Simulation summary

| Formula | Space group | System | Theory | Remark | Isotropic ¹⁹F hyperfine coupling a [MHz] | Axial ¹⁹F hyperfine coupling b (A∥ = a + 2b) [MHz] |
|---|---|---|---|---|---|---|
| magnesium monoxide | - | Mg vacancy complexed with F at the O position, charge +2, spin 3/2, about C2v symmetry, nucleus: F with 5 Mg at 2.09 to 2.18 Å, part of the defect, 3.05 Å from the atom with the most spin | HSE06 | HSE06, which gave the structure, may spread the hole too far; in a test radical the isotropic part was over 25% off the all-electron value | -5.07 | -1.30 |
| hafnium(IV) silicate | I4₁/amd | F at the O position complexed with B at the Si position, charge +1, spin 1/2, about Cs symmetry, nucleus: F with 2 Hf at 2.10 to 2.23 Å, 1 B at 2.23 Å and 1 O at 2.39 Å, part of the defect, 2.42 Å from the atom with the most spin | r2SCAN on HSE06 geometries | in a test radical the isotropic part was over 25% off the all-electron value | -19.0 | -1.94 |
| θ-aluminum(III) oxide | - | Mg at the Al position complexed with F at the O position, charge +1, spin 1/2, on the O site with 3 Al at a mean 1.83 Å and the Al site with 6 O at a mean 1.93 Å, about C1 symmetry, nucleus: F with 2 Al at 1.78 to 2.09 Å and 1 Mg at 2.13 Å, part of the defect, 3.11 Å from the atom with the most spin | HSE06 | HSE06, which gave the structure, may spread the hole too far; in a test radical the isotropic part was over 25% off the all-electron value | -3.06 | 1.45 |